DFT results

| formula | space group | case | method | remark | calculated band gap [eV] |
|---|---|---|---|---|---|
| Cu3AuS2 | R32, no. 155 | uniaxial [0001] strain of +1.5% | DFT-HSE06 | - | 1.77 |
| MgHg5S6 | R32, no. 155 | fixed MgHg5Se6 cell | PBE0 | doubtful | 1.17 |
| Sc4Ta3NbO16 | C2, no. 5 | - | DFT-HSE06 | - | 5.02 |
| Ta6Pt7 | R-3m, no. 166 | - | HISS | - | 0.00 |
| ZrPtGe | Pnma, no. 62 | ε_biax = +1% in the (001) plane, all other strains zero | DFT-PBEsol | - | 0.00 |
| Ba2Sc2O5 | P4/mmm | at 20 GPa | TM | - | 1.48 |
| Rh2CoPtAl4 | R-3m, no. 166 | under biaxial strain of +1% in the (0001) plane | HISS | - | 0.00 |
| Ga2BN3 | Imm2 | at 10 GPa | evGW@r2SCAN | - | 4.43 |
| Cs2IrBr5 | P4/mmm, no. 123 | - | DFT (LDA) | - | 0.00 |
| ScAgCr2O8 | I-4m2, no. 119 | 4 GPa | DFT-PBEsol | - | 0.43 |
| InVO4-V | - | ε_biax = +2.4% in the (001) plane, all other strains zero | GLLB-SC | - | 3.01 |
| Cu7Cd | Fm-3m, no. 225 | uniaxial [001] strain of -0.75% | DFT-r2SCAN | - | 0.00 |